First-principles data

With DFT-r2SCAN, we obtain for AlAm3S6 (space group Cmc21) a ρλ along the worst axis of 381 ×10⁻¹⁶ Ω m² and a spin polarization of the current of 100 %. With DFT-r2SCAN, we obtain for CaLa2Ga2 (space group P4/mbm) an incompressibility of 46 GPa. Calculations on CaCuZn2 (space group Cmcm) with DFT-r2SCAN yield an average partial charge on calcium by Bader partitioning of 1.36 e, an average partial charge on copper by Bader partitioning of -0.65 e and an average partial charge on zinc by Bader partitioning of -0.36 e. Calculations on Ti3W(PO4)6 (space group R3) with DFT-r2SCAN yield an O 2p electron count per atom (filled states) of 5.0 and a mean energy of the filled oxygen 2p states measured from the valence band edge of -2.99 eV. With r2SCAN+U, we obtain for YCrTiO6 (space group Cc) a ΔE_f of -2.87 eV per atom. Calculations on C3H4CdIN3S (space group P2_1/c) with r2SCAN+rVV10 shifted to the HSE06 gap yield a zero-frequency electronic refractive index of 1.85, an ε_inf of 3.42, a RI at 589 nm of 1.90, a birefringence in the long-wavelength limit of 0.143, a Δn(589 nm) of 0.156 and an Abbe value of 25. Calculations on BaFe2AsP (space group I4mm) with DFT-HSE06 yield a calculated band gap of 0.17 eV. With r2SCAN+U+rVV10, we obtain for MoOSeCl7 (space group P-1) an electron mass 20° off the [10−1] direction of 8.3 m0, an effective electron mass along a direction 7° from [010] of 17 m0 and an electron mass 9° off the [101] direction of 22 m0. With DFT-HSE06, we obtain for Cu2SbF8 (space group C2/m) a calculated band gap in one spin channel of 3.40 eV. With DFT-r2SCAN, we obtain for Y3MgRhIr2Sn2 (space group Amm2) an unscreened Drude plasma energy of 3.13 eV, a minimum unscreened plasma energy over polarizations of 1.97 eV, a lowest plasmon excitation energy of 14.69 eV, a solar absorptance of an opaque sample of 44 %, a light transmittance τ_v of a 10 nm layer of 26 % and a spectral width of the indefinite-permittivity range of 0.00 eV. With DFT-r2SCAN, we obtain for NbRhPdCu (space group I-4m2) a niobium 4d density of states at the Fermi energy per eV per niobium atom of 0.74, a rhodium 4d density of states at the Fermi energy per eV per rhodium atom of 0.37, a palladium 4d density of states at the Fermi energy per eV per palladium atom of 0.19 and a copper 3d density of states at the Fermi energy per eV per copper atom of 0.13. Calculations on Sc4IrGa12 (space group Im-3m) with DFT-r2SCAN yield an EFG V_zz (Sc) of 2.11 ×10²¹ V/m², an asymmetry parameter of the electric field gradient at Sc of 0.00, an absolute value of the nuclear quadrupole coupling constant of scandium of 11.2 MHz, a highest-frequency Sc NQR line of 2.40 MHz and an EFG V_zz (Ir) of 0.00 ×10²¹ V/m². Calculations on CuZnCl3 (space group C2/m) with r2SCAN+rVV10 yield a ΔE_f of -1.05 eV per atom. Calculations on Cs3Bi2I3Cl6 (space group P-3m1) with r2SCAN+rVV10 yield an EFG V_zz (Bi) of -6.63 ×10²¹ V/m², an asymmetry parameter of the electric field gradient at Bi of 0.00, an absolute value of the nuclear quadrupole coupling constant of bismuth of 67.6 MHz, a highest-frequency Bi NQR line of 11.3 MHz, an EFG V_zz (I) of 36.2 ×10²¹ V/m² and an asymmetry parameter of the electric field gradient at I of 0.11. With r2SCAN+rVV10, we obtain for K3YU2S6 (space group C2/m) a cell volume per atom of 26.5 Å³ per atom. Calculations on AcAl2CrO6 (space group C2/c) with r2SCAN with spin–orbit coupling yield a magneto-crystalline anisotropy energy density K_MCA of 0.048 MJ/m³, a magnetic anisotropy energy (MAE) of 0.037 meV per magnetic atom and a spin-only saturation magnetization μ₀M_s of 0.29 T.